Within PET-OMAD-S (machine-learned potential), SnHgPb2Te4 (R3m) is found to have a lowest optical phonon at the zone centre (negative if imaginary) of 36.83 cm⁻¹.

Cd3Ir2Sc3 (P-62m) was studied in DFT-r2SCAN, where its bulk modulus equals 106 GPa.

CuBa2P2 (Cmc21) was studied in DFT-r2SCAN, where its density of states within about 0.2 eV of the Fermi level equals 0.595 states/eV per atom.

Within PET-OMat-S (machine-learned potential), delta-SnAu is found to have a shear modulus (Hill average) of 19.23 GPa, a Young's modulus (Hill average) of 52.63 GPa, an elastic constant C11 of 84.07 GPa, an elastic constant C12 of 56.45 GPa, an elastic constant C13 of 50.04 GPa and an elastic constant C33 of 127.2 GPa. As measured, SnAu (P63/mmc) has a Young's modulus of 87 GPa (δ, bulk specimen, nanoindentation).

HfLu2SrO6 (R-3) (lattice fixed to that of SrLa2HfO6) was studied in DFT-HSE06, where its bulk modulus equals 86 GPa.

RbSbF4 (C2) was studied in DFT-PBEsol, where its bulk modulus equals 18 GPa.

Nb2PtS6 (C2/m) ((001) biaxial strain, ε∥ = +2.4%, ε⊥ = 0) was studied in r2SCAN+D3(BJ), where its mean distance to the nearest neighbour equals 2.405 Å, its shortest distance from Nb to its first shell of neighbours equals 2.495 Å and its longest distance from Nb to its first shell of neighbours equals 2.606 Å.

Within vdW-DF-cx, WSnS2Se2 (P-3m1) is found to have a density of states within about 0.2 eV of the Fermi level of 0.238 states/eV per atom.

TlLaTe2 (R-3m) was studied in WC, where its theoretical smallest direct gap equals 1.722 eV.

Within DFT-PBEsol, IrTi2WO8 (Cmm2) (-1.5% strain applied along the [001] axis) is found to have a volume of 11 Å³/atom.

Zn4Mg2S5Te (P3) was studied in PET-OMAD-S (machine-learned potential) (remark: without LO-TO splitting), where its top optical phonon equals 350 cm-1.

Cd2La2Ge (Cmcm) was studied in MACE-MPA-0 (machine-learned potential), where its energy of formation equals -0.5 eV/atom.

MnAgCuAl (F-43m) (+1% biaxial strain in the (001) plane) was studied in MACE-MPA-0 (machine-learned potential), where its energy relative to the unstrained cell equals 0.445 meV/atom and its mean in-plane stress, positive in tension equals 0.515 GPa.

Within PET-OMAD-S (machine-learned potential), VBaO3 (Cmmm) is found to have a volume of 12 Å³/atom.

Within SevenNet-l3i5 (machine-learned potential), Cu7Rh2 (Fmmm) is found to have an energy of formation of 0.1 eV/atom.

Within SevenNet-0 (machine-learned potential), KUF6 (R-3) is found to have a volume of 18 Å³/atom.

Pt2MnZr (I-4m2) (spin spiral with a rotation angle of 120°) was studied in AM05, where its net moment equals 0.0 μB/atom.

Within DFT-r2SCAN, RhPd5 (Cmmm) is found to have a density of 11.95 g/cm³, a mean distance to the nearest neighbour of 2.733 Å, a lattice constant a of 3.896 Å, a lattice constant b of 11.67 Å, a lattice constant c of 3.883 Å and a mean distance from the Pd site to its 12 nearest neighbours of 2.752 Å.

Within PET-OMat-S (machine-learned potential), Fe2ZrSb (P63/mmc) (remark: not the ground state) is found to have a bulk modulus of 125 GPa.

Within GFN1-xTB (tight binding), Al2In4P5As (P3m1) is found to have a volume of 25 Å³/atom.

Within DFT-HSE06, AlScAg2STe3 (P1) (lattice fixed to that of Ag2AlGaSTe3) (remark: doubtful) is found to have a mean electron mass of 0.44 m_e.

Within DFT (LDA), B2 RhFe (Pm-3m) is found to have an elastic Debye temperature of 392.1 K.

Al3Ga2Sc3P8 (Cmm2) (+1.6% (001) biaxial strain) was studied in DFT-r2SCAN (remark: doubtful), where its hole mass (harmonic mean over directions) equals 1.553 m_e.

Within BEEF-vdW, NiBi2O6 (P42/mnm) (no spin) (remark: doubtful: it includes the strain energy of another functional's geometry) is found to have an energy relative to the ferromagnetic start of 65.74 meV per Ni atom.